Computed values

the Mg-Pd-Ga compound MgPd2Ga (space group No. 123) was studied in DFT-PBEsol, where its DOS within ~0.2 eV of EF equals 0.394 states/eV per atom, its Hill shear modulus equals 33.12 GPa, its modulus of elasticity (Hill average) equals 91.30 GPa, its stiffness matrix element C11 equals 147.3 GPa, its stiffness matrix element C12 equals 123.8 GPa and its stiffness matrix element C13 equals 118.5 GPa.

Within DFT (LDA), W2MoSi2C5 (space group P3m1) is found to have a DOS within ~0.2 eV of EF of 0.411 states/eV per atom.

Within GAM, SrAgPt2Sn (space group I-4m2) (on the lattice of SrMgPt2Sn) is found to have a DOS within ~0.2 eV of EF of 0.518 states/eV per atom.

Within DFT-PBEsol, the W-Nb-Mo compound W4Nb3Mo (space group No. 8) (+1.5% (001) biaxial strain, out-of-plane dimension fixed) is found to have a DOS within ~0.2 eV of EF of 0.489 states/eV per atom, a strain energy of 13.11 meV atom⁻¹ and an avg. in-plane stress (+ = tension) of 8.345 GPa.

Within DFT-PBEsol, Ti3AsN (space group No. 194) is found to have a DOS within ~0.2 eV of EF of 1.083 states/eV per atom.

Within DFT (LDA), diamond cubic Sn (under uniaxial strain of -3% in the [110] direction) is found to have a DOS within ~0.2 eV of EF of 0.089 states/eV per atom.

Within r2SCAN+SOC, C11b Zr2Pd is found to have a DOS within ~0.2 eV of EF of 0.642 states/eV per atom and an average band velocity magnitude at EF of 4.491 10⁵ m/s.

the barium tungsten arsenide BaWAs3 (space group No. 12) (at 1.5 GPa) was studied in r2SCAN+SOC, where its DOS within ~0.2 eV of EF equals 0.350 states/eV per atom.

the Ir-Cu compound IrCu3 (space group No. 187) was studied in DFT-HSE06, where its DOS within ~0.2 eV of EF equals 0.418 states/eV per atom.

CdGeSe2 (space group No. 123) was studied in DFT-r2SCAN, where its DOS within ~0.2 eV of EF equals 0.069 states/eV per atom.

the La-Ni-Pd compound La2NiPd (space group No. 123) was studied in rSCAN, where its DOS within ~0.2 eV of EF equals 0.854 states/eV per atom.

Within WC, the Mo-Pt compound MoPt4 (space group No. 87) ((001) biaxial strain, ε = -1%) is found to have a DOS within ~0.2 eV of EF of 0.921 states/eV per atom.

Pb2TeSe6 (space group C2/m) was studied in DFT (LDA) (remark: doubtful), where its DOS within ~0.2 eV of EF equals 0.309 states/eV per atom.

Within DFT-PBEsol, Ta4VCN4 (space group No. 156) is found to have a DOS within ~0.2 eV of EF of 0.357 states/eV per atom, a Hill shear modulus of 232.8 GPa, a modulus of elasticity (Hill average) of 569.8 GPa, a stiffness matrix element C11 of 636.8 GPa, a stiffness matrix element C12 of 204.7 GPa and a stiffness matrix element C13 of 145.4 GPa.

the Sr-Ag-Ga compound Sr2AgGa3 (space group No. 187) was studied in DFT-PBEsol, where its DOS within ~0.2 eV of EF equals 0.644 states/eV per atom, its Hill shear modulus equals 20.90 GPa, its modulus of elasticity (Hill average) equals 53.40 GPa, its stiffness matrix element C11 equals 97.72 GPa, its stiffness matrix element C12 equals 33.55 GPa and its stiffness matrix element C13 equals 35.60 GPa.

the Mo-Pt compound MoPt3 (space group No. 221) was studied in r2SCAN+SOC, where its DOS within ~0.2 eV of EF equals 0.725 states/eV per atom, its max. atomic spin moment ms equals 1.658 μB and its maximum on-site orbital magnetic moment (absolute value) equals 0.034 μB.